crystal  space group  functional  highest polar longitudinal frequency [cm-1]
Ba3MnNb2O9  P-3m1  r2SCAN+U and HSE06  791